Computed values

Within r2SCAN, Vac_C⁰ (site 2 of 3) in HfZrCN (P3m1, trigonal) (calculated in a cell of 36 atoms) is found to have a density of states N(E) averaged over approximately E_F ± 0.4 eV of 0.241 states/eV per atom.
Within LDA, H_F (site 1 of 2) in Cd₄OF₆ (P4₂/nmc, tetragonal) (1 out of 24) (remark: doubtful: it includes the strain energy of another functional's geometry) is found to have a substitutional energy of 3.83 eV.
U₄SbPN₄ (Cmmm, orthorhombic) was studied in rVV10, where its net magnetic moment μ equals 0.60 Bohr magnetons per atom.
Al substituting for Ge in Hf2Ti2GeSi7 (C2) (1 in 4) was studied in r2SCAN+D3(BJ), where its density of states N(E) averaged over approximately E_F ± 0.4 eV equals 0.324 states/eV per atom.